PET-MAD (a learned potential) gives oxygen on a monolayer of Re on Ir(111) at +3% strain an O chemisorption energy at 1/4 ML of -4.66 eV, an O adsorption energy (θ = 1/4 → 1/2 ML) of -4.53 eV, a differential adsorption energy of oxygen on going from 1/2 to 1 monolayer of -3.90 eV and a frequency of the oxygen vibration normal to the surface at 1/4 ML coverage of 514 cm-1.
PET-MAD (a learned potential, unrelaxed) gives the S impurity with 2 titanium and 4 silicon neighbours in a cavity of the amorphous Ti0.50Si0.50 overlayer contacting the Si substrate (site 1 of wide sample 3) a dopant segregation energy referenced to the bulk of 0.277 eV.
the mean of r2SCAN and BEEF-vdW predicts that O-covered Th(111) has an O chemisorption energy at 1/4 ML of -5.42 eV, an O adsorption energy (θ = 1/4 → 1/2 ML) of -5.37 eV, a differential adsorption energy of oxygen on going from 1/2 to 1 monolayer of -5.38 eV, a Δφ(θ = 1/4 ML) of -0.0034 eV, a frequency of the oxygen vibration normal to the surface at 1/4 ML coverage of 350 cm-1 and a ΔE for exchanging the top two layers in the presence of oxygen of 0.00 eV per atom.
HSE gives H diffusing in amorphous SiO2 by the P-Si(IV)-O pathway with one O replaced by P (model E, around site no. 31, θ(Si-O-Si) = 120° and 120°) an E_f (relative to the atom in c-Si) of -2.96 eV, a site energy difference (final site minus initial site) of 2.19 eV and an activation barrier Ea for the diffusion jump of 2.36 eV.
PET-MAD (a learned potential, unrelaxed) gives S for Si in the film (site 1, with 9 Ti and 1 Ge as neighbours) at a contact of amorphous Ti0.62(Si,Ge)0.38 on Si0.5Ge0.5, sample 4 a dopant segregation energy referenced to the bulk of -1.83 eV.
HSE06 + SOC gives the indium impurity occupying silicon site 1 in plane 4, surrounded by 4 Si, at an amorphous Ti0.50Si0.50 contact on silicon (sample 11) a dopant segregation energy referenced to the bulk of -0.951 eV and a ΦBn shift of 0.456 eV.
r2SCAN (our DFT code, four layers) gives O on Sc(0001) under -2% strain an O chemisorption energy at 1/4 ML of -6.74 eV, a Δφ(θ = 1/4 ML) of -0.07 eV and a frequency of the oxygen vibration normal to the surface at 1/4 ML coverage of 313 cm-1.
PET-MAD (a learned potential, unrelaxed) gives the P_Ge defect with 3 Ti, 1 Ge and 1 Si neighbours in amorphous Ti0.50(Si,Ge)0.50 at its contact with the Si0.5Ge0.5 substrate (site 5, wide sample 10) a dopant segregation energy referenced to the bulk of -0.859 eV.
OrbMol (a learned potential, on PBE0 structures) gives the F3Si-OSiF3 + HF + H2O reaction an E_act of 0.176 eV and an energy change of the reaction of -0.178 eV.
PET-MAD (a learned potential) gives Bi hopping along Si⁰-Si³⁺-O at a Si(001)/SiO2 interface, model A (entry 1: Si-Si 2.39 Å, Si-O-Si 118°) at -1.5% strain a site energy difference (final site minus initial site) of -0.369 eV and an activation barrier Ea for the diffusion jump of 0.534 eV.
r2SCAN (VASP, relaxed) predicts that substitutional Ga on Si site 1 (1 Ge and 3 Si neighbors) in layer 1 of the a-Ti0.33(Si,Ge)0.67/Si0.5Ge0.5 interface (sample 3) has a dopant segregation energy referenced to the bulk of -0.259 eV, a ΦBn shift of 0.354 eV and a dopant-induced volume change of 0.920 Å^3.
PET-MAD (a learned potential, unrelaxed) gives Sb-doped a-Ti0.50Si0.50/Si contact sample 23 (dopant on Si site 1, layer 1, coordination: 1 Ti + 4 Si) a dopant segregation energy referenced to the bulk of -0.181 eV.